PBE gives YAlSi2O7 [C2] a formation energy of -3.03 eV atom⁻¹.
PET-OMat-S (machine-learned potential) predicts that Nb4VN5 [P-6m2, no. 187] has a formation energy of -1.12 eV atom⁻¹.
SevenNet-l3i5 (machine-learned potential) predicts that Pb5SnS4Se2 [C2/m, no. 12] has a formation energy of -0.52 eV atom⁻¹.
r2SCAN gives NaAgHgO2 [I4mm, no. 107] (remark: doubtful: it includes the strain energy of another functional's geometry) a formation energy of -0.68 eV atom⁻¹.
PBE gives GeNiSi [F-43m, no. 216] a formation energy of -0.22 eV atom⁻¹.
PBE predicts that ordered In0.5Al0.5Sb [P3m1, no. 156] has a formation energy of -0.12 eV atom⁻¹.
r2SCAN gives Pb2Ge5Si5 [P3m1] a formation energy of 0.18 eV atom⁻¹.
SevenNet-l3i5 (machine-learned potential) predicts that ordered Hf0.5Ti0.5O [P-6, no. 174] has a formation energy of -2.49 eV atom⁻¹.
Experimentally, HfO2 (P21/c) has a formation enthalpy of -1144.7 kJ/mol (monoclinic, 298 K). PBEsol gives m-HfO2 (remark: doubtful: it includes the strain energy of another functional's geometry) a formation energy of -3.67 eV atom⁻¹.
rSCAN gives Al2GaP3 [Cm, no. 8] (remark: doubtful: it includes the strain energy of another functional's geometry) a formation energy of -0.69 eV atom⁻¹.
PBE+U gives BaAgFeF6 [P-31c, no. 163] a formation energy of -2.88 eV atom⁻¹.
WC gives HfTa2MoC4 [R3m, no. 160] (remark: doubtful: it includes the strain energy of another functional's geometry) a formation energy of -0.65 eV atom⁻¹.